First-principles data

## ZrRuAl2 (P4/mmm)
r2SCAN results
free-carrier plasma energy without interband screening: 5.16 eV
smallest principal Drude plasma energy ħω_p: 4.71 eV
energy of the lowest-lying plasmon: 18.66 eV
percentage of solar radiation absorbed by an opaque slab: 47 %
daylight transmittance of a 10 nm film: 39 %
hyperbolic window width: 0.00 eV

## Sr$_2$Ir$_3$Sn$_5$ (Ibam)
r2SCAN results
computed band gap with SOC: 0.00 eV

## Sr$_2$NiPd$_3$As$_4$ (P$\bar{4}$m2)
r2SCAN results
V$_{zz}$ at the Sr nucleus: 0.57 ×10²¹ V/m²
strontium electric field gradient (EFG) asymmetry parameter: 0.40
magnitude of C$_Q$(Sr): 4.20 MHz
position of the highest-frequency peak in the strontium NQR spectrum: 0.692 MHz
V$_{zz}$ at the Ni nucleus: -0.85 ×10²¹ V/m²
nickel electric field gradient (EFG) asymmetry parameter: 0.00

## Ni$_7$AlP$_2$ (I4/mmm)
r2SCAN results
orbital-resolved DOS at E$_F$ for Ni 3d (eV⁻¹ per Ni atom): 0.49
orbital-resolved DOS at E$_F$ for Al 3p (eV⁻¹ per Al atom): 0.14
orbital-resolved DOS at E$_F$ for P 3p (eV⁻¹ per P atom): 0.34

## Ba$_2$Pt$_2$Cu (Immm)
r2SCAN results
worst-axis ρ$_{0λ}$: 52.3 ×10⁻¹⁶ Ω m²

## Rh$_4$AuZnGa$_2$ (P4/mmm)
r2SCAN results
average volume per atom: 14.1 Å3/atom

## Zr$_6$RuN (P$\bar{1}$)
r2SCAN results
DOS at the Fermi level: 0.55 per eV per atom

## KTl$_3$Cl$_4$ (Cmmm)
r2SCAN+rVV10 results
V$_{zz}$ at the K nucleus: 0.08 ×10²¹ V/m²
potassium electric field gradient (EFG) asymmetry parameter: 0.50
magnitude of C$_Q$(K): 0.117 MHz
position of the highest-frequency peak in the potassium NQR spectrum: 0.061 MHz

## BiPaS$_4$ (C2/m)
r2SCAN+rVV10 results
effective mass of electrons: 2.60 m_e

## Bi$_2$(SeO$_4$)(TeO$_3$)$_2$ (C2/c)
r2SCAN results
energy separation ΔE to the next valence band: 0.00 eV

## Al₂TiI₂Br₆ (C2/m)
HSE06 results
computed smallest direct gap: 2.98 eV
computed band gap with SOC: 2.97 eV

## SrMgIrO$_6$ (P312)
r2SCAN results
ε$_2$ at 3 eV excluding the intraband (Drude) term: 2.2
ε$_2$ at 5 eV excluding the intraband (Drude) term: 0.07

## Pt$_2$AuZn$_2$ (P4/mbm)
r2SCAN results
ε$_2$ at 0.5 eV excluding the intraband (Drude) term: 51
ε$_2$ at 0.75 eV excluding the intraband (Drude) term: 32
ε$_2$ at 1 eV excluding the intraband (Drude) term: 28
ε$_2$ at 1.25 eV excluding the intraband (Drude) term: 19
ε$_2$ at 1.5 eV excluding the intraband (Drude) term: 17
ε$_2$ at 2 eV excluding the intraband (Drude) term: 14

## NaTcMnAs$_2$ (I$\bar{4}$m2)
r2SCAN results
average volume per atom: 19.4 Å3/atom

## CaVRh$_2$ (P4/mmm)
r2SCAN results
absorption cross section per unit volume of a small sphere in water from 400 to 700 nm: 11 μm²/μm³
absorption cross section per unit volume of a small sphere in water from 700 to 1350 nm: 4.0 μm²/μm³

## GdTaC2 (R-3m)
r2SCAN results
plasma frequency: 2.89 eV
root-mean-square Fermi velocity: 5.46 ×10⁵ m/s
ρ·λ: 33.4 ×10⁻¹⁶ Ω m²
minimum plasma frequency: 2.34 eV
maximum plasma frequency: 3.13 eV
resistivity–mean free path product along the best axis: 28.8 ×10⁻¹⁶ Ω m²